{"compound": "Hg₃Cd₄Se₃Te₄", "space_group": "R3m, rhombohedral", "method": "Stillinger-Weber (force field)", "minimum optical phonon frequency ω_min at the Γ point (imaginary modes negative) [1/cm]": 20.31}
{"compound": "Ti₄SiC₃", "space_group": "P6₃/mmc, hexagonal", "method": "PET-OMAD-S (machine-learned potential)", "B0 [GPa]": 194}
{"compound": "Pt₂Co₉Fe", "space_group": "P3m1, trigonal", "system": "(112̄0) in-plane biaxial strain of +3%", "method": "MACE-MPA-0 (machine-learned potential)", "strain-induced change in total energy [meV per atom]": 23.53, "mean in-plane normal stress in the tension-positive convention [GPa]": 10.06}
{"compound": "Hg₅Pt₃", "space_group": "Cmmm, orthorhombic", "method": "r2SCAN-L", "mean density of states in a window of roughly ±0.2 eV centred on EF [states/eV per atom]": 0.303}